DFT results

| formula | space group | system | theory | remark | result |
|---|---|---|---|---|---|
| tetragonal Bi2IO4Pr | P4/mmm | T = 300 K | r²SCAN | - | median phonon MFP for thermal transport 17 nm; median velocity of the phonons responsible for heat conduction 1.9 km/s; τ_median of heat-conducting phonons 11 ps |
| orthorhombic CaMgO2 | Pmmn | - | r²SCAN | - | minimum Mg–O interatomic distance 2.10 Å; minimum Ca–O interatomic distance 2.30 Å |
| X1-Ho2O5Si | - | T = 300 K | r²SCAN | - | wavenumber below which modes carry 50% of the heat in a polycrystal with 100 nm grains 66 1/cm; wavenumber below which modes carry 90% of the heat in a polycrystal with 100 nm grains 281 1/cm |
| tetragonal HgRb2SnTe4 | I-42m | - | r2SCAN+rVV10 | - | average vibrational frequency of the rubidium atoms 73 1/cm; average vibrational frequency of the mercury atoms 56 1/cm; average vibrational frequency of the tin atoms 130 1/cm; average vibrational frequency of the tellurium atoms 90 1/cm |
| hexagonal BaPtSb | P-6m2 | - | r²SCAN | - | unscreened plasma energy ħω_pl 4.3 eV; r.m.s. band velocity at the Fermi level 0.61 ×10⁶ m/s; Allen–Dynes logarithmically averaged phonon energy 7.5 meV; α²F(ω)/ω-weighted RMS phonon energy 9.2 meV; λ⟨ω²⟩ 56 meV²; phonon energy ħω where cumulative λ(ω) reaches λ/2 6.4 meV |
| monoclinic LiO2V | C2/m | - | r2SCAN+U | - | phonon contribution to the Helmholtz free energy (T = 50 K) 70 meV/atom; phonon contribution to the Helmholtz free energy (T = 100 K) 69 meV/atom; phonon contribution to the Helmholtz free energy (T = 200 K) 63 meV/atom; phonon contribution to the Helmholtz free energy (T = 298 K) 51 meV/atom; phonon contribution to the Helmholtz free energy (T = 600 K) -23 meV/atom; phonon contribution to the Helmholtz free energy (T = 1000 K) -177 meV/atom |
| tetragonal Ge2Ir2Tb | P4/nmm | - | r²SCAN | - | phonon contribution to the Helmholtz free energy (T = 50 K) 26 meV/atom; phonon contribution to the Helmholtz free energy (T = 100 K) 21 meV/atom; phonon contribution to the Helmholtz free energy (T = 200 K) -2 meV/atom; phonon contribution to the Helmholtz free energy (T = 298 K) -36 meV/atom; phonon contribution to the Helmholtz free energy (T = 600 K) -184 meV/atom; phonon contribution to the Helmholtz free energy (T = 1000 K) -439 meV/atom |
| orthorhombic AsGePZn | I2_12_12_1 | - | r²SCAN | signs depend on the cell's orientation | electro-optic tensor element r63 -3.18 pm/V; electro-optic tensor element r41 -3.16 pm/V; electro-optic tensor element r52 -3.08 pm/V |
| orthorhombic GeHg2O4 | Fddd | T = 300 K | r2SCAN+rVV10 | - | median velocity of phonons carrying heat along the best-conducting direction 1.7 km/s; median lifetime of the phonons responsible for heat conduction along the easiest heat-flow direction 9.2 ps |
| monoclinic AsLaP4 | P2_1/m | electron carriers | HSE06 + spin-orbit coupling | - | thermopower at 900 K for a doping level of 1e+18 cm⁻³ -254 μV K⁻¹; thermopower at 900 K for a doping level of 1e+19 cm⁻³ -332 μV K⁻¹; thermopower at 900 K for a doping level of 1e+20 cm⁻³ -172 μV K⁻¹ |
| trigonal AlF6GaZn | P312 | - | r²SCAN | - | phonon contribution to the Helmholtz free energy (T = 50 K) 51 meV/atom; phonon contribution to the Helmholtz free energy (T = 100 K) 48 meV/atom; phonon contribution to the Helmholtz free energy (T = 200 K) 33 meV/atom; phonon contribution to the Helmholtz free energy (T = 298 K) 10 meV/atom; phonon contribution to the Helmholtz free energy (T = 600 K) -100 meV/atom; phonon contribution to the Helmholtz free energy (T = 1000 K) -302 meV/atom |
| PuBr3-type Br3Nd | - | - | r2SCAN+rVV10 | - | maximum phonon frequency 197 1/cm; highest LO phonon frequency at Γ 197 1/cm; DOS-weighted average phonon frequency ωav 113 1/cm; Debye temperature from the mean lattice vibrational frequency 216 K; largest phonon band gap 0 1/cm; zero-point vibrational energy 21.0 meV/atom |
| trigonal Ca2In2S5 | P-3m1 | T = 600 K | r2SCAN+rVV10 | - | median vg (heat carriers, lowest-κ direction) 1.3 km/s; κ-weighted median phonon lifetime for transport along the least conductive direction 30 ps |
| tetragonal Hg4SSeTe2 | I-42m | - | r2SCAN+rVV10 | - | theoretical energy gap 0.00 eV |
| triclinic Na2Mg(SO3)2·2H2O | P-1 | electron carriers | HSE06 + spin-orbit coupling | - | thermopower at 300 K for a doping level of 1e+18 cm⁻³ -523 μV K⁻¹; thermopower at 300 K for a doping level of 1e+19 cm⁻³ -327 μV K⁻¹; thermopower at 300 K for a doping level of 1e+20 cm⁻³ -150 μV K⁻¹; thermopower at 300 K for a doping level of 1e+21 cm⁻³ -49 μV K⁻¹ |
| orthorhombic FeLi3N2 | Ibam | T = 300 K | r²SCAN | - | lattice thermal conductivity (κl) along [100] 11 W/mK; lattice thermal conductivity along [010] 7.8 W/mK; phonon thermal conductivity parallel to c 19 W/mK |
| trigonal CMo2 | P-31m | C 1s core-level photoemission, reference: graphite, in space group 194 | r²SCAN | - | core-level binding energy referenced to the Fermi level 283.20 eV; BE shift -1.20 eV; initial-state shift -0.01 eV; screening contribution to the core-level shift -1.19 eV |
| Mn3SiS2F6 | C2 | - | r2SCAN+U and HSE06 | - | wavenumber of the most intense infrared band 735 1/cm; IR intensity of the most intense mode 919 km/mol; summed IR intensity ΣI_IR 4595 km/mol; frequency of the highest polar LO mode 798 1/cm |
| ZrPd2 | I4/mmm | - | r²SCAN | - | resistivity ρ at 300 K 16.0 micro-ohm cm |
| chalcopyrite BCuSe2 | - | - | r²SCAN | - | orientation-averaged linear CTE (100 K) 4.8 ppm/°C; orientation-averaged linear CTE (200 K) 8.1 ppm/°C; orientation-averaged linear CTE (300 K) 9.5 ppm/°C; orientation-averaged linear CTE (400 K) 10.2 ppm/°C; orientation-averaged linear CTE (500 K) 10.5 ppm/°C; orientation-averaged linear CTE (700 K) 10.9 ppm/°C |
| tetragonal B2Ta3 | P4/mbm | - | r²SCAN | - | energy below which phonons contribute half of the electrical resistivity at 77 K 20 meV |
| trigonal Ca3Ga3O14Si2Ta | P321 | free holes | r2SCAN + spin-orbit coupling | The holes are so heavy that they may hop rather than move in bands, which the calculation assumes | thermopower at 600 K for a doping level of 1e+18 cm⁻³ 858 μV K⁻¹; thermopower at 600 K for a doping level of 1e+19 cm⁻³ 660 μV K⁻¹; thermopower at 600 K for a doping level of 1e+20 cm⁻³ 461 μV K⁻¹; thermopower at 600 K for a doping level of 1e+21 cm⁻³ 262 μV K⁻¹ |
| Sr2SiO3Cl2 | I4/m | at 300 K | r²SCAN | - | wavenumber below which modes carry 50% of the heat in a polycrystal with 100 nm grains 46 1/cm; wavenumber below which modes carry 90% of the heat in a polycrystal with 100 nm grains 177 1/cm |
| cubic O4Pt3 | Pm-3n | - | r²SCAN | - | DOS-weighted average phonon frequency ωav 363 1/cm; Debye temperature from the mean lattice vibrational frequency 697 K; largest phonon band gap 340 1/cm; zero-point vibrational energy 67.5 meV/atom; isochoric specific heat capacity (298 K) 0.201 kJ/(kg K) |
| AgAuTe | C2/m | - | r2SCAN + spin-orbit coupling | The undoped crystal's own electrons and holes change the coefficient by 10 μV/K or more up to 10²¹ per cm³ at 300 K, up to 10²¹ at 600 K and up to 10²¹ at 900 K, and the second set's often at heavier doping and lower temperature too. Those values hang on the overlap, and on giving electrons and holes the same relaxation time. r2SCAN can close a real gap. HSE06 gives these bands no gap | relaxation-time-normalized electrical conductivity of the undoped crystal at 300 K 83 ×10¹⁸ per Ω m s; relaxation-time-normalized electrical conductivity of the undoped crystal at 600 K 84 ×10¹⁸ per Ω m s; relaxation-time-normalized electrical conductivity of the undoped crystal at 900 K 87 ×10¹⁸ per Ω m s |
| orthorhombic AlCaFO4Sr2 | Fmmm | T = 300 K | r²SCAN | - | wavenumber below which modes carry 50% of the heat in a polycrystal with 100 nm grains 90 1/cm; wavenumber below which modes carry 90% of the heat in a polycrystal with 100 nm grains 394 1/cm |
| langasite-type Ga5La3O14Zr | - | - | r²SCAN | - | average volume per atom 13.4 Å³ per atom |
| orthorhombic FeGd3O6 | Cmc2_1 | - | r2SCAN+U | - | isochoric specific heat capacity (298 K) 0.324 kJ/(kg K) |
| Ba4ZrSe6 | R-3c | at 600 K | r2SCAN+rVV10 | - | cubic anharmonicity of the forces at classical thermal amplitudes as a percentage of the harmonic term 26; percentage of the inverse lifetime of heat-carrying phonons due to four-phonon collisions 10; percentage of κ_lat carried by phonon coherences 30 |
| YMnInSe3 | P21/m | - | r2SCAN+rVV10 | - | √⟨u²⟩ per Cartesian component for Y at 298 K 0.111 Å; √⟨u²⟩ per Cartesian component for Mn at 298 K 0.138 Å; √⟨u²⟩ per Cartesian component for In at 298 K 0.190 Å; √⟨u²⟩ per Cartesian component for Se at 298 K 0.122 Å |
| triclinic AgBi3O10P2 | P1 | free holes | HSE06 + spin-orbit coupling | - | (PF/τ)_max (300 K) 12 ×10¹⁰ W/(m K² s); (PF/τ)_max (600 K) 19 ×10¹⁰ W/(m K² s); (PF/τ)_max (900 K) 20 ×10¹⁰ W/(m K² s) |
| rhombohedral AgBiS2 | R-3m | electron carriers | r2SCAN + spin-orbit coupling | The undoped crystal's own electrons and holes change the coefficient by 10 μV/K or more up to 10¹⁹ per cm³ at 600 K and up to 10²⁰ at 900 K, and the second set's often at heavier doping and lower temperature too. Those values, of which some even have their sign reversed, hang on the gap, and on giving electrons and holes the same relaxation time. r2SCAN usually makes a gap too narrow. HSE06 gives these bands a gap of 0.67 eV | (PF/τ)_max (300 K) 6.4 ×10¹⁰ W/(m K² s); (PF/τ)_max (600 K) 13 ×10¹⁰ W/(m K² s); (PF/τ)_max (900 K) 29 ×10¹⁰ W/(m K² s) |